MgCdSSe (Cm)
functional: r2SCAN+D4
calculated VBM–CBM gap: 2.21 eV

YAuBi₂, thin film exposing the (101) face, about 8 Å thick ({112} on the underlying tetragonal axes), with Sb for the outermost Bi
functional: rev-vdW-DF2
calculated VBM–CBM gap: 0.00 eV